Simulation summary

Crystal	Case	Method	Remark	Electric quadrupole coupling constant C_Q of the O-17 nucleus [MHz]
low-density a-InGaZnO4 (ρ = 4.75 g/cm³)	O atom (bonded to 1 Ga and 2 Zn at 1.81 to 1.99 Å), defect-free, quenched sample 3	HSE06 on r2SCAN geometries	such values missed their lab check; a learned potential made the glass	5.78